DFT results

Crystal & Case & Method & Remark & Result \\
\hline
perovskite-structured BaSnO3 & (001) film at -2% biaxial strain, space group I4/mcm, pseudocubic axes a ≤ b & LDA & the same calculation in PBEsol on the r2SCAN+rVV10 structure missed its lab check & optical permittivity along a 4.68; optical permittivity along b 4.68; optical permittivity along c 4.76 \\
interstitial oxygen in low-density amorphous InGaZnO4 (4.75 g/cm³) & at a site where it rests at charge 0 as a peroxide ion, with O bonded to Zn at 2.01 Å, In at 2.25 Å, and O bonded to Ga at 1.90 Å, In at 2.27 Å, Fermi level at the conduction band minimum, against ½O2 & HSE06 (relaxed in HSE06) & a learned potential made the glass; not checked against measurements, and a related check on crystals missed; one site in one model & formation energy (charge 0) 0.66 eV; formation energy (charge -2) -1.38 eV \\
Si(111), with one H on each top Si atom & etch step (*Si)SiH2Cl + HCl(g) → *SiH + SiH2Cl2(g) (HCl breaking the last Si-Si back bond), 1.15 nm² cell & transition-state theory on HSE06-D3(BJ)//r2SCAN+rVV10 with a ωB97M-V cluster correction & r2SCAN+rVV10 missed its lab check on barriers & log10 of the rate of crossing the barrier in s⁻¹ (from the gas at 1 Torr, per free site, 25 °C) -22.4; log10 of the rate of crossing the barrier in s⁻¹ (from the gas at 1 Torr, per free site, 250 °C) -11.7; log10 of the rate of crossing the barrier in s⁻¹ (from the gas at 1 Torr, per free site, 600 °C) -6.0; log10 of the rate constant of crossing the barrier in s⁻¹ (from the adsorbed state, 25 °C) -16.2; log10 of the rate constant of crossing the barrier in s⁻¹ (from the adsorbed state, 250 °C) -4.4 \\
α-GaN & Zn_Ga, charge -1, no free-carrier scattering, 1e20 defects/cm³, averaged over directions & PBEsol (partly with r2SCAN force constants) + T-matrix and Boltzmann transport & the same calculation in r2SCAN missed its lab check on dopants that give free carriers & lattice thermal conductivity at 300 K (with only the defect's mass change) 223 W/(m K) \\
displacement of H2O from [In(NH3)5(H2O)]³⁺ by NH3 to form [In(NH3)6]³⁺ in aqueous solution & - & PBE0-D3(BJ)/SMD//B3LYP-D4 with no outer waters & the same calculation in ωB97M-V/SMD missed its lab check; the method's mean absolute error on like measurements is 8.8 log units & log10 of the binding constant at 25 °C 5.0 \\
amorphous SiO2 with 4.1 OH/nm² & WCl5 adsorbed on a full inhibitor layer of acetic acid (bound by AcOH + OH* → C2H3O2* + H2O; 3.4 per nm²), 1.45 nm² cell & rev-vdW-DF2//r2SCAN+rVV10 & not checked against measurements; one patch of a glass that a learned potential made; the slab has a lower form & molecular adsorption energy (negative if bound) -1.08 eV \\
one Zn atom on free-standing monolayer 1H-MoSe2 with a vacancy of one Mo and three of its Se neighbours (cut from the upper face) & where it lands from above, in a periodic sheet of 77 atoms & r2SCAN+rVV10 & - & highest filled level relative to the vacuum (on the atom's side) -5.43 eV; lowest empty level relative to the vacuum (on the atom's side) -4.78 eV \\
wurtzite CoO(0001) with 5.7 bridging OH per nm² (a model of cobalt's native oxide) & reaction HfCl4 → HfCl3* + Cl* at a full inhibitor layer of acetic acid (bound by AcOH + OH* → C2H3O2* + H2O; 5.7 per nm²), less one molecule per cell,, 1.40 nm² cell & optB88-vdW//r2SCAN+rVV10 & not checked against measurements; from a constrained structure, not a true saddle; this method nearly closes the oxide's gap & transition-state energy (relative to the separated reactants) -1.62 eV; activation barrier (from the adsorbed state) 0.45 eV; shift of the transition-state energy by the inhibitor (inhibited less uninhibited surface, each at its best site) 0.93 eV \\